DFT results

- bixbyite In2O3 in #206, Mg_In–Ti_In pair, charge 0, on the In site with 6 O at 2.18 Å and the In site with 6 O at 2.13 to 2.23 Å, atom: Mg with 6 O at 2.10 to 2.35 Å, part of the defect: r2SCAN ΔSCF (remark: such values missed their lab check, which had only other elements; the frozen core may make Mg's shifts 10 to 20% too large) Mg 2p core-level binding energy shift relative to substitutional Mg on the In site in charge state -1 0.51 eV, Mg 2p initial-state CLS vs. Mg_In (q = -1) 0.51 eV, final-state component of the Mg 2p CLS (vs. Mg_In with q = -1) 0.00 eV
- alpha-Al2O3 in R-3c, Mg on Al's site next to Y on Al's site, charge -1, atom: Mg with 6 O at 1.92 to 2.11 Å, part of the defect: r2SCAN ΔSCF (remark: such values missed their lab check, which had only other elements; the frozen core may make Mg's shifts 10 to 20% too large) Mg 2p core-level binding energy shift relative to substitutional Mg on the Al site in charge state -1 0.03 eV, Mg 2p initial-state CLS vs. Mg_Al (q = -1) 0.05 eV, final-state component of the Mg 2p CLS (vs. Mg_Al with q = -1) -0.02 eV
- GaN, F_N–Mg_Ga pair, charge -1, atom: Mg with 1 F at 1.91 Å and 3 N at 2.00 to 2.02 Å, part of the defect: PBEsol ΔSCF on r2SCAN geometries (remark: such values missed their lab check, which had only other elements; the frozen core may make Mg's shifts 10 to 20% too large) Mg 2p core-level binding energy shift relative to substitutional Mg on the Ga site in charge state -1 0.59 eV
- MgO, Ni_Mg, charge +2, atom: Mg with 6 O at 2.04 to 2.35 Å, 4.3 Å from the defect: HSE06 ΔSCF on r2SCAN geometries (remark: such values missed their lab check, which had only other elements; the frozen core may make Mg's shifts 10 to 20% too large) Mg 2p core-level shift relative to the perfect crystal 0.80 eV
- C in #227, Be_C–Mg_C pair, charge -2, atom: Mg with 1 Be at 1.92 Å and 12 C at 1.92 to 2.60 Å, part of the defect: HSE06 ΔSCF on r2SCAN geometries (remark: such values missed their lab check, which had only other elements; one k-point can split like atoms by about 0.3 eV; the frozen core may make Mg's shifts 10 to 20% too large) Mg 2p core-level binding energy shift relative to substitutional Mg on the C site in charge state -2 1.36 eV